DFT results

ωB97M-V//ωB97X-D3(BJ) predicts that gaseous GeMeF2 (name: difluoro(methyl)germanium) has a contribution of germanium 4p atomic orbitals to the molecular orbital holding the excess electron in the relaxed anion of 36 %, a contribution of germanium 4s atomic orbitals to the molecular orbital holding the excess electron in the relaxed anion of 24 %, a contribution of carbon 2p atomic orbitals to the molecular orbital holding the excess electron in the relaxed anion of 18 %, a contribution of fluorine 2p atomic orbitals to the molecular orbital holding the excess electron in the relaxed anion of 12 %, a proportion of the additional electron's orbital in the relaxed negative ion not described by the free atoms' occupied shells of 4 % and a r.m.s. radius of the attached electron's orbital in the geometry-optimised anion of 1.9 Å.
r²SCAN+rVV10 gives the reaction Al(OiPr)* + 2 F* → Al vacancy + AlF2(OiPr)(g) at a top Al atom (originally bonded to 3 O and 3 F) on fluorinated α-Al2O3 (0001) surface with an F coverage of 15.3 nm⁻² (A = 1.37 nm² per surface cell) (remark: not checked against measurements) a desorption energy (E_des) of the etch product of 5.06 eV.
DFT-r2SCAN gives an O atom (bonded to 1 In and 2 Ga; 3.92 Å from the defect) at interstitial H (charge -1; as a hydroxyl; nearest metals In at 2.7 Å, In at 2.8 Å, In at 2.8 Å, Ga at 2.8 Å and Ga at 2.9 Å) in low-density amorphous structure of InGaZnO4 at 4.75 grams per cubic centimetre (remark: not checked against measurements; a learned potential made the glass; it may ionize in a larger cell; metals trap two of the electrons, and in HSE06 such forms are almost never as stable as charge +1; includes a lasting rearrangement of the glass; without the cell's charged background, about 0.2 eV higher per unit of positive charge; with the core hole its sign may differ) an O 1s XPS binding energy shift (initial-state approximation) referenced to the mean of all O sites in the defect-free film of -0.29 eV and an O 1s binding energy shift in the initial-state approximation, relative to the same atom without the defect of -0.18 eV.
ωB97M-V/C-PCM//B3LYP-D4 predicts that the cleavage of the In–O bond by HF in water for the In(OH)2(H2O)-OIn(OH)2(H2O) cluster model of In2O3 (3 extra explicit H2O, [etchant] = 1 M, incoming ligand coordinates to the metal first) (remark: this method missed its lab check; the change with temperature is unreliable; the metal has fewer neighbors than in many solids, so may react far more easily than its film; the metal may hold too few waters; ωB97M-V's barriers on metals are below measured ones; forms with a further bridge, which can be much lower, were left out) has a log₁₀(k_TST/s⁻¹) per bond (80 °C, [etchant] = 1 M) of 2.3.
HSE06-D3(BJ)//r²SCAN+rVV10 gives the reaction C2H4(g) → C2H4* (addition to dangling bonds; one C atom bonds to each site) at the two atoms of one dimer (bare Ge and bare Ge) on 2×1 reconstruction of the clean Si(001) surface (lateral cell area of 2.36 nm²) (remark: r2SCAN+rVV10 missed its lab check on barriers) an activation barrier from the adsorbed state of 0.36 eV, a transition state energy with respect to the isolated reactants of -0.49 eV and an activation energy for the back reaction of 0.99 eV.
DFT-HSE06 predicts that a Si vacancy near the interface of HfO2 on Si(001) (1.7 Å into the Si from interface 1, the upper (001) face of Si against HfO2, at a site bonded to 4 Si) (remark: one site in one model) has a net spin moment of the cell at charge +1 of 1 μB, a shortest Si-Si distance across the vacancy in charge state +1 of 2.68 Å and a maximum Hirshfeld spin moment on a single atom (Si), charge state +1 of 0.52 μB.
HSE06 on r²SCAN geometries gives Si3N4 (P63/m) (β-Si3N4 structure, (0001)[-12-10] shear, other stress components relaxed) (remark: on a coarse k-mesh that may miss the band edges) a band gap at the r2SCAN maximum stress of 4.36 eV.
DFT-HSE06 predicts that the (N_O + V_O) complex in rutile GeO2 (P42/mnm) (most stable geometry for each charge state) (remark: the supercell may bias an open shell's anisotropy; not checked against measurements) has a formation energy change ΔE_form at the VBM for defect charge +2 and a -1.5% hydrostatic change in cell volume of 105 meV, a formation energy change ΔE_form at the VBM for defect charge +2 and a +1.5% hydrostatic change in cell volume of -116 meV, a ΔE_form (-2% biaxial strain, (001) plane, q = +2, EF at VBM) of 72 meV, a ΔE_form (+2% biaxial strain, (001) plane, q = +2, EF at VBM) of -178 meV, a strain-induced shift in formation energy for the lowest-energy defect orientation, uniaxial stress along [100], -1% strain, q = +2, EF = E_VBM of 0 meV and a strain-induced shift in formation energy for the lowest-energy defect orientation, uniaxial stress along [100], +1% strain, q = +2, EF = E_VBM of -33 meV.
r²SCAN on r²SCAN+rVV10 geometries gives a surface O atom (bonded to Si; accepting an H bond from N, accepting 2 H bonds from O; level with the adsorbate-free surface's top heavy atom) beside reacted N,N'-diisopropyl-N'',N''-dimethylguanidine (turned into C9H22N3 (with H from the slab, with no bond to the surface)) on α-cristobalite SiO2(101) with 4.9 Q³ silanols/nm² (θ = 0.61 nm⁻²) (remark: other products may be lower) a net Bader charge of the oxygen atom in the ground state of -1.54 e and a final-state Bader charge of O, including the core-hole charge of -0.86 e.
DFT-HSE06 gives V_O with added H near the a-Al2O3/a-InGaZn4O7 interface (1.0 Å deep in a-InGaZn4O7, measured from interface 1) (remark: one site in one model; not checked against measurements) a H binding energy at fixed charge state q = +1 (free-atom reference, positive = bound) of 3.39 eV.
transition-state theory on rev-vdW-DF2//r²SCAN+rVV10 predicts that the reaction O-H* + HfCpCl3 → O-Hf(C5H5)Cl2* + HCl (HfCpCl3 = trichloro(cyclopentadienyl)hafnium) on amorphous WO3 with an OH density of 4.1 nm⁻², as a model of native W oxide (1.46 nm² slab cell, gas phase at 10 Pa) (remark: this method missed its lab check on sticking probabilities; a lower path may exist; one patch of a glass that a learned potential made) has an Arrhenius Ea of the reaction from the adsorbed state at 250 °C of 0.47 eV, a log10[k(250 °C)/s⁻¹] for the adsorbed precursor state reacting of 6.9, a log10 of the reverse rate constant in s⁻¹ at 250 °C of 11.1 and a log10 of the reactive sticking probability at 250 °C of -2.6.
HSE06 on r²SCAN+rVV10 geometries gives m-Hf0.5Zr0.5O2 (space group P21/c) with substitutional Ga at 6.25% of cation sites and F at 3.12% of anion sites (zero pressure, one Hf15Zr15Ga2O62F2 SQS) (remark: not checked against measurements) a theoretical energy band gap (counting any defect levels) of 5.4 eV.
DFT-r2SCAN predicts that zinc blende AlN co-doped with 4.17% Mg and 4.17% Hf on the cation sites (zero pressure, one Al44Mg2Hf2N48 SQS) (remark: not checked against measurements) has a total energy relative to the wurtzite structure of 66.0 meV per formula unit.
ωB97M-V/SMD//B3LYP-D4 gives the aqueous cleavage of the Si-O bond of Si(CH3)(OH)2-OSi(OH)3 (a cluster model of a low-k organosilicate) by HF (3 further explicit waters, etchant at 1 mol/L, associative path) (remark: this method missed its lab check; the change with temperature is unreliable) a maximum Gibbs energy rise from the reactants or any minimum to a later transition state at 80 °C of 87.3 kJ mol⁻¹ and a log₁₀(k_TST/s⁻¹) per bond (80 °C, [etchant] = 1 M) of 0.0.
DFT-HSE06 gives Na_i in CaF2 (Fm-3m) a r_min(Na–F), charge state q = +1 of 2.30 Å and a r_min(Na–F), charge state q = 0 of 2.29 Å.
rev-vdW-DF2 gives CpH adsorbed on Si-terminated NiSi2(111) (remark: this method missed its lab check) an energy of adsorption (negative = exothermic) of -1.46 eV and a formation energy referenced to gas-phase CH4 and H2 of 4.54 eV.
HSE06 on r²SCAN geometries predicts that an O atom (bonded to 3 In and 1 Zn at 1.93 to 2.28 Å) (the higher in coupling of 2 such) in amorphous multicomponent oxide with In, Ga and Zn cations in a mole ratio of 5:1:3 (undefected host, quenched structure no. 1) (remark: such values missed their lab check; a learned potential made the glass) has an electric quadrupole coupling constant C_Q of the O-17 nucleus of 2.09 MHz.
ωB97M-V//ωB97X-D3(BJ) predicts that the ionizing collision of an electron with a free AlOI molecule producing AlO + I⁺ + 2e (remark: not checked against measurements) has an Eth (thermochemical, 0 K) of 13.19 eV.
DFT-PBEsol predicts that the band of the bend of SiH bonded to three Si (the lower in wavenumber of 2 such; one mode per cell) at the reacting site before the step SiH3CH3(g) → SiH2CH3* + H* (at two bonded surface atoms (bare Si and bare Si)) on otherwise hydrogen-terminated Si(110) surface (A_cell = 1.3 nm²) has a wave number (harmonic) of 550 1/cm.
DFT-PBEsol gives wurtzite ZnO with 8.33% Li and 8.33% B on the cation sublattice (zero pressure, one Zn40Li4B4O48 SQS, single-domain state) (remark: the same calculation in r2SCAN+rVV10 missed its lab check) a piezoelectric charge constant d33 of 12.2 pm/V, a piezoelectric charge constant d31 of -5.6 pm/V, a piezoelectric charge constant d15 of -11.8 pm/V and a piezoelectric strain coefficient d33,f of a laterally clamped film, along c of 7.18 pm/V.
PBE0-D3(BJ) gives the gas-phase reaction SiBr(NMe2)3 → SiBr(NMe2)2 + NMe2 (remark: not checked against measurements) a bond dissociation enthalpy at 298 K of 382.1 kJ mol⁻¹ and a ΔS(298 K, 1 bar) for the reaction of 193 J/(mol K).
rev-vdW-DF2 predicts that C on O's site in free-standing monolayer BiOCl (remark: such values missed their lab check) has a (2+/2-) charge transition level above the VBM of 1.63 eV, a (2+/2-) charge transition level below the CBM of 1.12 eV and an absolute (+2/-2) transition level (vacuum level = 0) of -6.03 eV.
r²SCAN+rVV10//rev-vdW-DF2 gives the reaction Rh(acac)(cod)* + O* → Rh(cyclo[CCH2CH2CHCHCH2CH2CH])(acac)* + OH* on Rh(211) (acac: acetylacetonate, cod: 1,5-cyclooctadiene) (remark: the same calculation in rev-vdW-DF2 missed its lab check; the slab's lower magnetic state isn't used) a barrier height from the separately adsorbed reactants of 1.16 eV.
scalar-relativistic LDA gives a two-atom system of uncharged Fe and Rb in free space (lowest state found, impact parameter b = 0, vs. Ecm) (remark: not checked against measurements) a closest-approach distance at 1000 eV of 0.576 Å and a closest-approach distance at 3000 eV of 0.3993 Å.